Computed values

DD-r2SCANH run on CsInTe2 (I-4m2, No. 119) finished: calculated bandgap energy = 1.74 eV [lab value: CsInTe2 (I4/mcm): band gap = 2.16 eV]
PBEsol run on HgSiF6 (R-3, No. 148) (remark: without LO-TO splitting) finished: highest optical phonon frequency at Γ = 673 cm-1
TPSS run on Ca2NiPd (Fm-3m, No. 225) finished: formation energy per atom = -0.22 eV per atom
r2SCAN run on CdBe3S4 (R3m), at 0.5 GPa finished: lattice parameter along the a axis = 3.576 Å, unit cell dimension c = 36.23 Å, crystal density = 3.324 g/cc, ⟨d_NN⟩ = 2.137 Å, Be-site bond length averaged over the 4 nearest neighbours = 2.149 Å
evGW@r2SCAN run on CsRb5Au2Br4 (C2/m, No. 12), -1.5% biaxial (001) strain at constant perpendicular cell length finished: calculated minimum direct energy gap = 5.968 eV
HSE06 run on InAl3P2SbAs (Amm2, No. 38) finished: calculated bandgap energy = 0.61 eV
r2SCAN run on LiTiPdGa (F-43m, No. 216) finished: formation energy per atom = -0.62 eV per atom
r2SCAN run on LaPtAl3 (I4mm) finished: density of electronic states g(E) within roughly 0.2 eV on either side of the Fermi level = 0.475 states/eV per atom, direction-averaged Drude plasma frequency = 4.444 eV, in-plane Drude plasma frequency = 4.596 eV, ω_p ∥ c = 4.123 eV, direction-averaged resistivity scaling figure of merit (ρ_0λ) = 14.98 10⁻¹⁶ Ω m², ab-plane ρ × λ = 14.34 10⁻¹⁶ Ω m²
HLE17 run on Ga2NP (Pmc21, No. 26), same cell size and shape as Al2NP finished: calculated minimum direct energy gap = 0.912 eV
r2SCAN+rVV10 run on SiGeO4 (Cc, No. 9) (remark: doubtful: it includes the strain energy of another functional's geometry) finished: formation energy referenced to the Ama2 phases of GeO2 and SiO2 = 11.62 meV atom⁻¹
WC run on NaRhSSe (R3m) finished: formation energy per atom = -0.73 eV per atom
PET-OMat-S (machine-learned potential) run on Sn2Si2Ge (R3m, No. 160) finished: average volume per atom = 27.1 Å³/atom